Computed values

According to r2SCAN+rVV10, Cu2HgI2Cl2 (P2) has a Cu–Cl nearest-neighbor distance of 2.29 angstrom, a Cu–I nearest-neighbor distance of 2.60 angstrom and a Hg–I nearest-neighbor distance of 2.72 angstrom. According to r2SCAN, HfZr8 (I4/mmm) has a Zr–Zr nearest-neighbor distance of 3.17 angstrom and a Hf–Zr nearest-neighbor distance of 3.19 angstrom. At the r2SCAN level, Fe3Co5 (C2) shows a Fe–Co nearest-neighbor distance of 2.43 angstrom and a Co–Co nearest-neighbor distance of 2.45 angstrom. At the r2SCAN+rVV10 level, LaPdTe (P-6m2) shows a Pd–Te nearest-neighbor distance of 2.63 angstrom and a La–Pd nearest-neighbor distance of 3.37 angstrom. At the r2SCAN+rVV10 level, KNa2SbI6 (R3) shows a Sb–I nearest-neighbor distance of 3.01 angstrom, a Na–I nearest-neighbor distance of 3.14 angstrom and a K–I nearest-neighbor distance of 3.39 angstrom. According to r2SCAN, CaPdPt2B (P4/mmm) has a Pt–B nearest-neighbor distance of 2.10 angstrom, a Pd–B nearest-neighbor distance of 2.23 angstrom and a Ca–Pd nearest-neighbor distance of 2.97 angstrom. According to r2SCAN, Ca2IrZn (Amm2) has an Ir–Zn nearest-neighbor distance of 2.46 angstrom, a Ca–Zn nearest-neighbor distance of 2.99 angstrom and a Ca–Ir nearest-neighbor distance of 3.00 angstrom. According to r2SCAN, Zr4Fe5Al (P4/mmm) has a Fe–Fe nearest-neighbor distance of 2.37 angstrom, a Fe–Al nearest-neighbor distance of 2.56 angstrom and a Zr–Fe nearest-neighbor distance of 2.74 angstrom. According to r2SCAN, LiP7 (I4_1/acd) has a P–P nearest-neighbor distance of 2.20 angstrom and a Li–P nearest-neighbor distance of 2.67 angstrom. According to r2SCAN+rVV10, Sr2SnSeS3 (Ama2) has a Sn–S nearest-neighbor distance of 2.40 angstrom, a Sn–Se nearest-neighbor distance of 2.56 angstrom, a Sr–Se nearest-neighbor distance of 2.99 angstrom and a Sr–S nearest-neighbor distance of 3.02 angstrom. According to r2SCAN, La2Ni7Al12 (P-6) has a Ni–Al nearest-neighbor distance of 2.36 angstrom, a La–Al nearest-neighbor distance of 3.12 angstrom and a La–Ni nearest-neighbor distance of 3.14 angstrom. According to r2SCAN, MgHfNiZn (F-43m) has a Hf–Ni nearest-neighbor distance of 2.73 angstrom, a Mg–Ni nearest-neighbor distance of 2.73 angstrom and a Mg–Zn nearest-neighbor distance of 2.73 angstrom. At the r2SCAN+U level, NiP2O7 (P-1) shows a P–O nearest-neighbor distance of 1.50 angstrom and a Ni–O nearest-neighbor distance of 2.00 angstrom. According to r2SCAN, BaSn2O3 (Pnna) has a Sn–O nearest-neighbor distance of 2.06 angstrom and a Ba–O nearest-neighbor distance of 2.65 angstrom. At the r2SCAN+rVV10 level, AsSeI (P2_1/c) shows an As–Se nearest-neighbor distance of 2.42 angstrom and an As–I nearest-neighbor distance of 2.73 angstrom. At the r2SCAN level, SrCaMo2O8 (I-4m2) shows a Mo–O nearest-neighbor distance of 1.76 angstrom, a Ca–O nearest-neighbor distance of 2.43 angstrom and a Sr–O nearest-neighbor distance of 2.46 angstrom. At the r2SCAN level, Pu2SeF4 (R-3m) shows a Pu–F nearest-neighbor distance of 2.39 angstrom and a Pu–Se nearest-neighbor distance of 3.13 angstrom. According to r2SCAN+U, K3NpBr6 (P2_1/c) has a Np–Br nearest-neighbor distance of 2.90 angstrom and a K–Br nearest-neighbor distance of 3.21 angstrom. According to r2SCAN, YNi5Si2 (Immm) has a Ni–Si nearest-neighbor distance of 2.21 angstrom and an Y–Si nearest-neighbor distance of 2.91 angstrom. At the r2SCAN level, AgTiF6 (P-1) shows a Ti–F nearest-neighbor distance of 1.83 angstrom and an Ag–F nearest-neighbor distance of 2.11 angstrom. According to r2SCAN, SrYS2 (P4/mmm) has a Sr–S nearest-neighbor distance of 2.88 angstrom and an Y–S nearest-neighbor distance of 2.88 angstrom. According to r2SCAN+rVV10, antiperovskite La3InN has a La–N nearest-neighbor distance of 2.56 angstrom and a La–In nearest-neighbor distance of 3.62 angstrom. According to r2SCAN, HfPd2Zn2 (C2/c) has a Pd–Zn nearest-neighbor distance of 2.68 angstrom and a Hf–Pd nearest-neighbor distance of 2.75 angstrom. At the r2SCAN+rVV10 level, Tl2BrF3 (C2/m) shows a Tl–F nearest-neighbor distance of 2.15 angstrom and a Tl–Br nearest-neighbor distance of 2.54 angstrom.